rock-salt AgBr (space group Fm-3m) by r2SCAN+rVV10 => maximum eigenvalue of the hole effective-mass tensor 0.66 m_e, splitting between the top two valence bands at the VBM 0.00 eV, minimum CB to CB+1 separation ΔE_min around the CBM 5.00 eV, minimum splitting between the top two valence bands near the VBM 0.00 eV, highest conduction- or valence-band effective mass m* in any direction 0.66 m_e, max(m*_DOS,e, m*_DOS,h) 5.19 m_e; vs experimental value: hole mass 1.71 m_e (single crystal, polaron mass; one of two values from band anisotropy, cyclotron resonance)